compound & system & theory & remark & result \\
\hline
unfunctionalized GaN(10$\bar{1}$0) & ordered monolayer of the thiol C11H22S (R-SH → RS* + H*, R = undec-10-enyl, H* on a surface anion), 3.04 molecules per nm², 1 per cell & r2SCAN+rVV10 on rev-vdW-DF2 geometries & not checked against measurements & per-molecule reaction energy ΔE$_r$ (from the uncoated surface and gaseous reactant, ΔE$_r$ < 0 favorable) -3.80 eV \\
bare TiN(100) & surface Ti atom (bonded to 5 N, and to Cl of the adsorbate; 0.1 Å below the adsorbate-free surface's top heavy atom) beside the adsorbed product of the step AlMe2Cl → AlMeCl* + Me*, coverage 0.86 per nm² & PBEsol ΔSCF on r2SCAN+rVV10 geometries & its lab check passed, but had no case like this; the program warned about the relaxation's electronic state; the product may have lower forms & Ti 2p3/2 CLS relative to the substrate component 0.11 eV \\